Crystal & Space group & Functional & Result \\
\hline
AgCd2ZnF8 & P-1 & DFT-r2SCAN & nearest neighbours (Zn–F) 1.98 Å; nearest neighbours (Ag–F) 2.10 Å; nearest neighbours (Cd–F) 2.18 Å \\
irarsite (IrAsS) & P213, No. 198 & DFT-r2SCAN & mean electron effective mass 0.72 electron masses \\
Co5Ni2Rh & Pmmn, No. 59 & DFT-r2SCAN & magnetisation 1.51 T; spin polarisation at Fermi level -57 % \\
tetragonal RbCrF3 perovskite & - & r²SCAN+U & electron mass (in the ab plane) 9.7 m_e; electron mass (along c) 1.3 m_e \\